First-principles data

ligand-exchange pathway from Rh(CH2CHCH2)3 + TiCl4 to Rh(CH2CHCH2)2Cl + Ti(CH2CHCH2)Cl3 in the gas phase | ωB97X-D3(BJ) | singlet TS entropy with respect to the isolated reactants (step 2 of 2, 298 K, 1 bar): -179.7 J/(mol K) | change in zero-point energy from the free reactants to the transition state of step 2 of 2 on the singlet surface: 3.1 kJ/mol
the gas-phase silylation Ir(acac)(cod) + SiH2Cl2 → Ir(SiHCl2)(cod) + Hacac, Hacac: acetylacetone (enol), acac: acetylacetonate, cod: 1,5-cyclooctadiene | ωB97X-D3(BJ) | singlet TS entropy with respect to the isolated reactants (step 2 of 2, 298 K, 1 bar): -170.4 J/(mol K) | change in zero-point energy from the free reactants to the transition state of step 2 of 2 on the singlet surface: -1.7 kJ/mol
gas-phase protolysis Rh(hfac)(CO)2 + (CH3)2NNH2 → Rh(CH3N(CH3)NH)(CO)2 + Hhfac, Hhfac: hexafluoroacetylacetone (enol), hfac: hexafluoroacetylacetonate | ωB97X-D3(BJ) | singlet TS entropy with respect to the isolated reactants (step 1 of 2, 298 K, 1 bar): -185.2 J/(mol K) | change in zero-point energy from the free reactants to the transition state of step 1 of 2 on the singlet surface: 4.2 kJ/mol
the gas-phase ligand exchange MoCp2Cl2 + SiH3N(CH3)2 → Mo(N(CH3)2)Cp2Cl + SiH3Cl | ωB97X-D3(BJ) | singlet TS entropy with respect to the isolated reactants (step 2 of 2, 298 K, 1 bar): -241.1 J/(mol K) | change in zero-point energy from the free reactants to the transition state of step 2 of 2 on the singlet surface: 14.5 kJ/mol
bimolecular gas-phase insertion step GeH2 + RhCl3 → Rh(GeH2Cl)Cl2 | ωB97X-D3(BJ) (remark: a ground state's spin is unsure) | singlet TS entropy with respect to the isolated reactants (step 2 of 2, 298 K, 1 bar): -166.0 J/(mol K) | change in zero-point energy from the free reactants to the transition state of step 2 of 2 on the singlet surface: 15.0 kJ/mol
the gas-phase ligand exchange SiH(OCH3)3 + SiH4 → SiH2(OCH3)2 + SiH3OCH3 | ωB97X-D3(BJ) | ΔS‡ for the singlet path at 298 K and a pressure of 1 bar, referenced to separated reactants: -171.2 J/(mol K) | ZPVE correction to ΔH‡ (singlet path, separated-reactant reference): 11.6 kJ/mol
the gas-phase ligand exchange Hf(CH3O)4 + SiH3N(CH3)2 → Hf(N(CH3)2)(CH3O)3 + SiH3OCH3 | ωB97X-D3(BJ) | ΔS‡ for the singlet path at 298 K and a pressure of 1 bar, referenced to separated reactants: -179.5 J/(mol K) | ZPVE correction to ΔH‡ (singlet path, separated-reactant reference): 5.6 kJ/mol
Pt(PF3)3 + N2O → PtO(PF3)3 + N2 (O transfer, gas phase) | ωB97X-D3(BJ) | transition-state entropy at 298 K and 1 bar relative to the separated reactants, triplet path, step 1 of 2: -126.0 J/(mol K) | zero-point contribution to the transition-state enthalpy relative to the separated reactants, triplet path, step 1 of 2: -3.2 kJ/mol
ligand-exchange pathway from Co(CH2CHCH2)(CO)3 + SiCl4 to CoCl(CO)3 + SiCl3CH2CHCH2 in the gas phase | ωB97X-D3(BJ) | transition-state entropy at 298 K and 1 bar relative to the separated reactants, triplet path, step 1 of 2: -133.4 J/(mol K) | zero-point contribution to the transition-state enthalpy relative to the separated reactants, triplet path, step 1 of 2: -8.4 kJ/mol
the gas-phase protolysis PtF6 + CH3SH → Pt(CH3S)F5 + HF | ωB97X-D3(BJ) | transition-state entropy at 298 K and 1 bar relative to the separated reactants, triplet path, step 2 of 2: -123.9 J/(mol K) | zero-point contribution to the transition-state enthalpy relative to the separated reactants, triplet path, step 2 of 2: 0.0 kJ/mol
gas-phase conversion of Ta(NH2)I4 to Ta(NH2)2I3 via protonolysis by NH3 with release of HI | ωB97X-D3(BJ) | singlet TS entropy with respect to the isolated reactants (step 2 of 2, 298 K, 1 bar): -147.9 J/(mol K) | change in zero-point energy from the free reactants to the transition state of step 2 of 2 on the singlet surface: -9.2 kJ/mol